outward B diffusion at Cu(100), 1.7 B atoms/nm², from its most stable site 2.15 to 4.3 Å deep to that up to 2.15 Å deep | BEEF-vdW + harmonic transition-state theory on rescaled rev-vdW-DF2 geometries and vibrations (remark: not checked against measurements; a whole plane shifted sideways, so it may depend on the slab's size) | log10 of the rate constant in s⁻¹ (200 °C): 6.9 | log10 of the rate constant in s⁻¹ (300 °C): 8.0 | log10 of the rate constant in s⁻¹ (400 °C): 8.8
C diffusion into the Al/Ru-terminated RuAl(110) surface, 1.3 C atoms/nm², from its most stable site up to 2.15 Å deep to that 2.15 to 4.3 Å deep | r2SCAN+rVV10 + harmonic transition-state theory on rescaled rev-vdW-DF2 geometries and vibrations (remark: not checked against measurements; the slab may have a lower magnetic state) | log10 of the rate constant in s⁻¹ (200 °C): -4.5 | log10 of the rate constant in s⁻¹ (300 °C): -1.4 | log10 of the rate constant in s⁻¹ (400 °C): 0.7
MgSiO3 (amorphous), reaction Si-O + H2 → Si-H + H-O of one molecule with one Si-O bond, at one 1.65 Å bond picked for a low transition state, with the attacked Si bonded to 4 O, and the leaving O to 1 Si and 2 Mg at angles of 93° and 113° to the bond | transition-state theory on r2SCAN+rVV10 (remark: not checked against measurements; a learned potential made the glass; other bonds change too; the search is unsure in glasses with a metal; the highest of 2 saddles; rough, as the saddle's unstable mode wasn't resolved; no tunnelling or back reaction) | log10 of the rate constant in s⁻¹ (once the molecule is beside the bond, 400 °C): 0.4 | log10 of the rate per bond in s⁻¹ (in equilibrium with the gas at 1 bar, 400 °C): -6.8 | log10 of the rate constant in s⁻¹ (once the molecule is beside the bond, 900 °C): 5.3 | log10 of the rate per bond in s⁻¹ (in equilibrium with the gas at 1 bar, 900 °C): -1.2
Na2Si2O5 (amorphous), reaction Na-O + NH3 → Na-NH2 + H-O of one molecule with one Na-O bond, at one 2.2 Å bond picked for a low transition state and for a low product, with the attacked Na bonded to 3 O, and the leaving O to 1 Si and 2 Na at angles of 87° and 145° to the bond | transition-state theory on r2SCAN+rVV10 (remark: not checked against measurements; a learned potential made the glass; other bonds change too; may be several orders of magnitude too high; the search is unsure in glasses with a metal; no tunnelling or back reaction) | log10 of the rate constant in s⁻¹ (once the molecule is beside the bond, 25 °C): -2.4
hydrogenated amorphous silicon carbonitride (a-SiCN:H, 21 at.% H, Si46N32C26H28 cell), reaction Si-H + H2 → Si-H + H2 of one molecule with one Si-H bond, at one 1.49 Å bond picked as typical, with the attacked Si bonded to 1 H, 2 N and 1 C, and the leaving H to 1 Si | transition-state theory on r2SCAN+rVV10 (remark: not checked against measurements; the glass is a bond-switching model; other bonds change too; this glass's gap and easiest reactions may be those of defects; may be several orders of magnitude too high; no tunnelling or back reaction) | log10 of the rate constant in s⁻¹ (once the molecule is beside the bond, 25 °C): -35.0 | log10 of the rate per bond in s⁻¹ (in equilibrium with the gas at 1 bar, 25 °C): -36.1
amorphous SiBCN (hydrogen content 8 at.%, cell composition Si28B24N54C8H10), reaction B-C + CH3OH → B-OCH3 + H-C of one molecule with one B-C bond, at one 1.53 Å bond picked for a low transition state, with the attacked B bonded to 2 N and 1 C, and the leaving C to 2 B and 2 Si at angles of 86°, 113° and 129° to the bond | transition-state theory on r2SCAN+rVV10 (remark: not checked against measurements; the glass is a bond-switching model; this glass's gap and easiest reactions may be those of defects; no tunnelling or back reaction) | log10 of the rate constant in s⁻¹ (once the molecule is beside the bond, 400 °C): 1.1 | log10 of the rate per bond in s⁻¹ (in equilibrium with the gas at 1 bar, 400 °C): -3.8 | log10 of the rate constant in s⁻¹ (once the molecule is beside the bond, 900 °C): 5.5 | log10 of the rate per bond in s⁻¹ (in equilibrium with the gas at 1 bar, 900 °C): -0.4
inward diffusion of F at the Ni-terminated δ-Ni2Si(100) surface, axes b < a < c, the most weakly bound atom of an adsorbed layer of 9.6 F atoms/nm² (5 per cell), with the others left on the surface, from its most stable site on the surface to that up to 2.15 Å deep | rev-vdW-DF2 + harmonic transition-state theory (remark: not checked against measurements; the layer reconstructs the surface, and other reconstructions may be lower; metastable, as a structure with another adatom moved lies lower; the saddle leads to a state with another adatom moved) | log10 of the rate constant in s⁻¹ (200 °C): -15.1 | log10 of the rate constant in s⁻¹ (300 °C): -10.2 | log10 of the rate constant in s⁻¹ (400 °C): -6.7
inward diffusion of C at the TiN(100) surface, 1.4 C atoms/nm², from its most stable site on the surface to that up to 2.15 Å deep | BEEF-vdW + harmonic transition-state theory on rescaled rev-vdW-DF2 geometries and vibrations (remark: not checked against measurements; run without spin, though it may be magnetic) | log10 of the rate constant in s⁻¹ (200 °C): 11.8 | log10 of the rate constant in s⁻¹ (300 °C): 11.9 | log10 of the rate constant in s⁻¹ (400 °C): 12.0
outward H diffusion at Mo(111), the most weakly bound atom of an adsorbed layer of 15.5 H atoms/nm² (8 per cell), with the others left on the surface, from its most stable site up to 2.15 Å deep to that on the surface, no tunneling | BEEF-vdW + harmonic transition-state theory on rescaled rev-vdW-DF2 geometries and vibrations (remark: not checked against measurements; a lower route may have been missed; rough, as the saddle is mainly a motion of other atoms) | log10 of the rate constant in s⁻¹ (200 °C): 11.8 | log10 of the rate constant in s⁻¹ (300 °C): 12.0 | log10 of the rate constant in s⁻¹ (400 °C): 12.2
La2Si2O7 (amorphous), reaction Si-O + H2 → Si-H + H-O of one molecule with one Si-O bond, at one 1.63 Å bond picked for a low transition state, with the attacked Si bonded to 4 O, and the leaving O to 1 Si and 2 La at angles of 99° and 124° to the bond | transition-state theory on r2SCAN+rVV10 (remark: not checked against measurements; a learned potential made the glass; other bonds change too; the search is unsure in glasses with a metal; the highest of 2 saddles; includes the molecule's move from another atom, where it may react more easily; rough, as the saddle's unstable mode wasn't resolved; a higher saddle may lie on the way; no tunnelling or back reaction) | log10 of the rate constant in s⁻¹ (once the molecule is beside the bond, 400 °C): 6.5 | log10 of the rate constant in s⁻¹ (once the molecule is beside the bond, 900 °C): 8.9
N out-diffusion at Al-terminated Al3Ta(110), the most weakly bound atom of an adsorbed layer of 4.3 N atoms/nm² (3 per cell), with the others left on the surface, from its most stable site 2.15 to 5 Å deep to that up to 2.15 Å deep | r2SCAN+rVV10 + harmonic transition-state theory on rescaled rev-vdW-DF2 geometries and vibrations (remark: not checked against measurements) | log10 of the rate constant in s⁻¹ (200 °C): 4.3 | log10 of the rate constant in s⁻¹ (300 °C): 5.8 | log10 of the rate constant in s⁻¹ (400 °C): 6.8
outward F diffusion at Al-terminated θ-CuAl2(001), the most weakly bound atom of an adsorbed layer of 9.6 F atoms/nm² (7 per cell), with the others left on the surface, from its most stable site 2.15 to 5 Å deep to that up to 2.15 Å deep | rev-vdW-DF2 + harmonic transition-state theory (remark: not checked against measurements; the layer reconstructs the surface, and other reconstructions may be lower; a whole plane shifted sideways, so it may depend on the slab's size; the saddle leads to a state with a displaced host atom) | log10 of the rate constant in s⁻¹ (200 °C): 8.2 | log10 of the rate constant in s⁻¹ (300 °C): 9.0 | log10 of the rate constant in s⁻¹ (400 °C): 9.5
outward diffusion of O at the W(100) surface, 1.2 O atoms/nm², from its most stable site up to 2.15 Å deep to that on the surface | rev-vdW-DF2 + harmonic transition-state theory (remark: this method missed its lab check) | log10 of the rate constant in s⁻¹ (200 °C): 4.8 | log10 of the rate constant in s⁻¹ (300 °C): 6.1 | log10 of the rate constant in s⁻¹ (400 °C): 7.1
N diffusion into the Si/Ti-terminated Ti5Si3(0001) surface, 2.1 N atoms/nm², from its most stable site up to 2.15 Å deep to that 2.15 to 4.3 Å deep | RPBE + harmonic transition-state theory on rescaled rev-vdW-DF2 geometries and vibrations (remark: not checked against measurements) | log10 of the rate constant in s⁻¹ (200 °C): -20.8 | log10 of the rate constant in s⁻¹ (300 °C): -14.9 | log10 of the rate constant in s⁻¹ (400 °C): -10.7
oxygen in-diffusion at the stepped Ru(10-15) surface, the most weakly bound atom of an adsorbed layer of 4.9 O atoms/nm² (5 per cell), with the others left on the surface, from its most stable site on the surface to that up to 2.15 Å deep | rev-vdW-DF2 + harmonic transition-state theory (remark: not checked against measurements) | log10 of the rate constant in s⁻¹ (200 °C): -10.4 | log10 of the rate constant in s⁻¹ (300 °C): -6.4 | log10 of the rate constant in s⁻¹ (400 °C): -3.5
H out-diffusion at Sc-terminated ScSi(010), axes c < a < b, the most weakly bound atom of an adsorbed layer of 10.3 H atoms/nm² (6 per cell), with the others left on the surface, from its most stable site 2.15 to 4.3 Å deep to that up to 2.15 Å deep, no tunneling | RPBE + harmonic transition-state theory on rescaled rev-vdW-DF2 geometries and vibrations (remark: not checked against measurements) | log10 of the rate constant in s⁻¹ (200 °C): 4.0 | log10 of the rate constant in s⁻¹ (300 °C): 5.6 | log10 of the rate constant in s⁻¹ (400 °C): 6.7
N migration toward the Ni/Si-terminated (010) face of NiSi from just beneath it, axes b < a < c, the most weakly bound atom of an adsorbed layer of 10.4 N atoms/nm² (6 per cell), with the others left on the surface, from its most stable site up to 2.15 Å deep to that on the surface | RPBE + harmonic transition-state theory on rescaled rev-vdW-DF2 geometries and vibrations (remark: not checked against measurements; a host atom moved far off its site; metastable, as a structure with a displaced host atom lies lower; a lower route may have been missed; a lower minimum on the inner side makes the barrier from there higher; the saddle leads to a state with a displaced host atom) | log10 of the rate constant in s⁻¹ (200 °C): 6.9 | log10 of the rate constant in s⁻¹ (300 °C): 7.9 | log10 of the rate constant in s⁻¹ (400 °C): 8.7
F out-diffusion at Al-terminated NiAl(100), 1.5 F atoms/nm², from its most stable site 2.15 to 4.3 Å deep to that up to 2.15 Å deep | BEEF-vdW + harmonic transition-state theory on rescaled rev-vdW-DF2 geometries and vibrations (remark: not checked against measurements) | log10 of the rate constant in s⁻¹ (200 °C): 11.5 | log10 of the rate constant in s⁻¹ (300 °C): 11.7 | log10 of the rate constant in s⁻¹ (400 °C): 11.9
outward P diffusion at Pd(111), 1.7 P atoms/nm², from its most stable site up to 2.15 Å deep to that on the surface | rev-vdW-DF2 + harmonic transition-state theory (remark: not checked against measurements) | log10 of the rate constant in s⁻¹ (200 °C): 0.5 | log10 of the rate constant in s⁻¹ (300 °C): 2.7 | log10 of the rate constant in s⁻¹ (400 °C): 4.3
P out-diffusion at Si-terminated IrSi(011), axes b < a < c, 1.3 P atoms/nm², from its most stable site up to 2.15 Å deep to that on the surface | r2SCAN+rVV10 + harmonic transition-state theory on rescaled rev-vdW-DF2 geometries and vibrations (remark: not checked against measurements; a host atom moved far off its site; metastable, as a structure with a displaced host atom lies over 1 eV lower; a lower route may have been missed; the saddle leads to a state with a displaced host atom) | log10 of the rate constant in s⁻¹ (200 °C): 10.4 | log10 of the rate constant in s⁻¹ (300 °C): 10.8 | log10 of the rate constant in s⁻¹ (400 °C): 11.2
O out-diffusion at Si-terminated ZrSi2(021), axes c < a < b, the most weakly bound atom of an adsorbed layer of 4.9 O atoms/nm² (3 per cell), with the others left on the surface, from its most stable site up to 2.58 Å deep to that on the surface | r2SCAN+rVV10 + harmonic transition-state theory on rescaled rev-vdW-DF2 geometries and vibrations (remark: not checked against measurements) | log10 of the rate constant in s⁻¹ (200 °C): 4.2 | log10 of the rate constant in s⁻¹ (300 °C): 5.7 | log10 of the rate constant in s⁻¹ (400 °C): 6.8
amorphous SiOCN with 11% H (modelled as Si40O40N18C10H14), reaction Si-N + HBr → Si-Br + H-N of one molecule with one Si-N bond, at one 1.69 Å bond picked for a low transition state, with the attacked Si bonded to 2 O and 2 N, and the leaving N to 1 H and 2 Si at angles of 117° and 135° to the bond | transition-state theory on r2SCAN+rVV10 (remark: not checked against measurements; the glass is a bond-switching model; may be several orders of magnitude too high; the highest of 2 saddles; the attacked bond doesn't fully break; no tunnelling or back reaction) | log10 of the rate constant in s⁻¹ (once the molecule is beside the bond, 25 °C): 1.2 | log10 of the rate per bond in s⁻¹ (in equilibrium with the gas at 1 bar, 25 °C): 1.0
the gas-phase reaction CF2C(OH)CHC(CF3)OH → CF2CCHC(CF3)O + H2O | transition-state theory on CCSD(T)//PBE0-D3(BJ) with Lindemann falloff (remark: the same calculation in ωB97M-V missed its lab check on main-group rates) | log10 of the rate constant in s⁻¹ (300 °C, in 100 Pa of N2): -4.1
B migration toward the Al/Rh-terminated (110) face of RhAl from just beneath it, 1.3 B atoms/nm², from its most stable site up to 2.15 Å deep to that on the surface | rev-vdW-DF2 + harmonic transition-state theory (remark: not checked against measurements; run without spin, though it may be magnetic) | log10 of the rate constant in s⁻¹ (200 °C): 10.7 | log10 of the rate constant in s⁻¹ (300 °C): 11.1 | log10 of the rate constant in s⁻¹ (400 °C): 11.4
amorphous Si4O5N2, reaction Si-N + HBr → Si-Br + H-N of one molecule with one Si-N bond, at one 1.75 Å bond picked for a low transition state, with the attacked Si bonded to 2 O and 2 N, and the leaving N to 3 Si at angles of 115° and 129° to the bond | transition-state theory on r2SCAN+rVV10 (remark: not checked against measurements; a learned potential made the glass; may be several orders of magnitude too high; the attacked bond doesn't fully break; no tunnelling or back reaction) | log10 of the rate constant in s⁻¹ (once the molecule is beside the bond, 25 °C): 7.1 | log10 of the rate per bond in s⁻¹ (in equilibrium with the gas at 1 bar, 25 °C): 6.5
amorphous CaMgSi2O6, reaction Ca-O + H2 → Ca-H + H-O of one molecule with one Ca-O bond, at one 2.24 Å bond picked for a low transition state, with the attacked Ca bonded to 5 O, and the leaving O to 1 Si, 1 Mg and 1 Ca at angles of 99° and 107° to the bond | transition-state theory on r2SCAN+rVV10 (remark: not checked against measurements; a learned potential made the glass; other bonds change too; the search is unsure in glasses with a metal; the attacked bond doesn't fully break; no tunnelling or back reaction) | log10 of the rate constant in s⁻¹ (once the molecule is beside the bond, 400 °C): 4.0 | log10 of the rate per bond in s⁻¹ (in equilibrium with the gas at 1 bar, 400 °C): -2.6 | log10 of the rate constant in s⁻¹ (once the molecule is beside the bond, 900 °C): 7.5 | log10 of the rate per bond in s⁻¹ (in equilibrium with the gas at 1 bar, 900 °C): 1.3
outward B diffusion at stepped Rh(211), 1.4 B atoms/nm², from its most stable site 2.15 to 4.3 Å deep to that up to 2.15 Å deep | rev-vdW-DF2 + harmonic transition-state theory (remark: not checked against measurements) | log10 of the rate constant in s⁻¹ (200 °C): -6.6 | log10 of the rate constant in s⁻¹ (300 °C): -3.2 | log10 of the rate constant in s⁻¹ (400 °C): -0.7
BPSG with an atomic ratio B:P:Si = 3:2:14 (modeled as Si28B6P4O75), reaction Si-O + HBr → Si-Br + H-O of one molecule with one Si-O bond, at one 1.62 Å bond picked for a low transition state, with the attacked Si bonded to 4 O, and the leaving O to 2 Si at an angle of 137° to the bond | transition-state theory on r2SCAN+rVV10 (remark: not checked against measurements; the glass is a bond-switching model; may be several orders of magnitude too high; rough, as the saddle's unstable mode wasn't resolved; no tunnelling or back reaction) | log10 of the rate constant in s⁻¹ (once the molecule is beside the bond, 25 °C): -12.2 | log10 of the rate per bond in s⁻¹ (in equilibrium with the gas at 1 bar, 25 °C): -12.7
Hf2Si2O5N2 (amorphous), reaction Hf-O + H2 → Hf-H + H-O of one molecule with one Hf-O bond, at one 2.17 Å bond picked as typical, with the attacked Hf bonded to 6 O and 1 N, and the leaving O to 1 Si and 2 Hf at angles of 98° and 121° to the bond | transition-state theory on r2SCAN+rVV10 (remark: not checked against measurements; a learned potential made the glass; other bonds change too; the search is unsure in glasses with a metal; includes the molecule's move from another atom, where it may react more easily; the attacked bond doesn't fully break; no tunnelling or back reaction) | log10 of the rate constant in s⁻¹ (once the molecule is beside the bond, 400 °C): 1.1 | log10 of the rate constant in s⁻¹ (once the molecule is beside the bond, 900 °C): 6.0
F out-diffusion at Al-terminated Al3Ti(110), the most weakly bound atom of an adsorbed layer of 5.7 F atoms/nm² (4 per cell), with the others left on the surface, from its most stable site up to 2.15 Å deep to that on the surface | RPBE + harmonic transition-state theory on rescaled rev-vdW-DF2 geometries and vibrations (remark: not checked against measurements; a lower route may have been missed) | log10 of the rate constant in s⁻¹ (200 °C): 0.3 | log10 of the rate constant in s⁻¹ (300 °C): 2.4 | log10 of the rate constant in s⁻¹ (400 °C): 4.0
TeO2 (amorphous), reaction Te-O + H2O → Te-OH + H-O of one molecule with one Te-O bond, at one 1.86 Å bond picked as typical, with the attacked Te bonded to 4 O, and the leaving O to 2 Te at an angle of 156° to the bond | transition-state theory on r2SCAN+rVV10 (remark: not checked against measurements; a learned potential made the glass; other bonds change too; may be several orders of magnitude too high; no tunnelling or back reaction) | log10 of the rate constant in s⁻¹ (once the molecule is beside the bond, 25 °C): -15.6 | log10 of the rate per bond in s⁻¹ (in equilibrium with the gas at 1 bar, 25 °C): -17.7
surfaceward diffusion of B at RhSi(011) with the MnP structure (Si termination), axes b < a < c, 1.3 B atoms/nm², from its most stable site up to 2.15 Å deep to that on the surface | RPBE + harmonic transition-state theory on rescaled rev-vdW-DF2 geometries and vibrations (remark: not checked against measurements; metastable, as a structure with a displaced host atom lies lower) | log10 of the rate constant in s⁻¹ (200 °C): 5.9 | log10 of the rate constant in s⁻¹ (300 °C): 7.1 | log10 of the rate constant in s⁻¹ (400 °C): 8.0